First-principles data

formula & functional & energy relative to the starting structure [eV] \\
\hline
Si: silicon with 1 P and 2 Sb added, and 4 Si removed, in charge state +2, structure f7b22e & PBEsol & -0.34 \\